DFT results

Task: estimate the r²SCAN result for Si-site Cr (Cr<sub>Si</sub>) in zinc blende GeSi (ordered host lattice, charge-neutral defect, N↑ − N↓ = 2).
Answer: distance from Cr to Ge (the 4 nearest Ge) 2.45 Å and stretching force constant between Cr and Ge (the 4 nearest Ge) 6.9 eV/Å²